First-principles data

the RPA on a reaction (on r²SCAN's orbitals) gives sulvanite (Cu₃VS₄) an energy to give off solid S by the RPA of 0.99 eV per S atom. the RPA on a reaction (on r²SCAN's orbitals) gives LiCu₂PS₄ (I-42m) an energy to give off solid S by the RPA of 0.71 eV per S atom. the RPA on a reaction (on r²SCAN's orbitals) gives RbCu₂VS₄ (Ama2) an energy to give off solid S by the RPA of 1.03 eV per S atom.